Computed values

CsZn2BO3F2 (P321) by r2SCAN+rVV10 => bulk modulus B0 33 GPa
BeCr2B2 (Immm) by DFT (r2SCAN) => bulk modulus B0 235 GPa
PdMgLu (P-62m) by DFT (r2SCAN) => bulk modulus B0 82 GPa
VTiB3 (Cmcm) by DFT (r2SCAN) => bulk modulus B0 272 GPa
HfPd (Pm-3m) by DFT-PBE => bulk modulus B0 151 GPa
CuLuSi (P63/mmc) by DFT (r2SCAN) => bulk modulus B0 106 GPa
Zn2CuMn (Fm-3m) by DFT (r2SCAN) => bulk modulus B0 114 GPa
La2TeI2 (R-3m) by r2SCAN+rVV10 => bulk modulus B0 22 GPa
α-RuP4 (P21/c) by DFT (r2SCAN) => bulk modulus B0 157 GPa
InGdF6 (P21/m) by DFT (r2SCAN) => bulk modulus B0 84 GPa
ThIr2Ge2 (P4/nmm) by DFT (r2SCAN) => bulk modulus B0 189 GPa
VO5P (P4/nmm) by r2SCAN+rVV10 => bulk modulus B0 78 GPa
CoLaSi3 (I4mm) by DFT (r2SCAN) => bulk modulus B0 120 GPa
ScSCl (F-43m), no spin by r2SCAN+rVV10 => bulk modulus B0 31 GPa
Ir2HfB2 (Fddd) by DFT (r2SCAN) => bulk modulus B0 243 GPa
Bi2NiZr4 (I4/mcm) by DFT-PBE => bulk modulus B0 80 GPa